Simulation summary

Calculations on monoclinic TiW<sub>2</sub>VO<sub>8</sub> (titanium tungsten vanadium oxide) (space group Cm) with r2SCAN yield a magnetic moment per atom of 0.1 Bohr magnetons per atom.